monoclinic HfO2 [P21/c], Y on Hf's site, charge 0, spin 1/2, about C1 symmetry, nucleus: Hf with 7 O at 2.04 to 2.22 Å, 2.14 Å from the atom with the most spin, mean of 2 alike by DFT-HSE06 (remark: a lower, rearranged state exists) => Voronoi atomic spin population ρ -0.014 electrons, spin-up minus spin-down s occupation in the atom's PAW sphere -0.001 electrons, p contribution to the site's PAW-sphere spin magnetisation -0.001 electrons, integrated d spin density inside the atomic PAW sphere -0.014 electrons
diamond cubic elemental silicon, defect pair of aluminum at a substitutional site and gallium at a substitutional site, charge -1, spin 1/2, about C3v symmetry, nucleus: Si with 4 Si at 2.35 to 2.36 Å, 7.85 Å from the atom with the most spin, mean of 3 alike by PBEsol on HSE06 geometries => Voronoi atomic spin population ρ 0.010 electrons
4H-carborundum [P6₃mc], indium replacing silicon, 4H polytype, charge 0, spin 1/2, on the hexagonal site of Si, about C1 symmetry, nucleus: Si with 4 C at 1.86 to 1.89 Å, 5.01 Å from the atom with the most spin by DD-PBE0 on HSE06 geometries => Voronoi atomic spin population ρ 0.012 electrons
β-trisilicon tetranitride [P6₃/m], defect pair of a silicon-on-nitrogen antisite and a missing nitrogen atom, charge +1, spin 1/2, on the N site with 3 Si at a mean 1.73 Å and the N site with 3 Si at a mean 1.74 Å, about C1 symmetry, nucleus: Si with 1 N at 1.94 Å and 3 Si at 2.17 to 2.22 Å, part of the defect, 3.6 Å from the atom with the most spin by DFT-HSE06 => Voronoi atomic spin population ρ 0.008 electrons, spin-up minus spin-down s occupation in the atom's PAW sphere -0.001 electrons, p contribution to the site's PAW-sphere spin magnetisation -0.002 electrons, integrated d spin density inside the atomic PAW sphere 0.002 electrons
alpha-quartz silicon(IV) oxide, selenium replacing oxygen, charge +1, spin 1/2, about C1 symmetry, nucleus: Si with 3 O at 1.58 to 1.59 Å and 1 Se at 2.28 Å, 2.28 Å from the atom with the most spin, mean of 2 alike by r²SCAN on HSE06 geometries => Voronoi atomic spin population ρ -0.003 electrons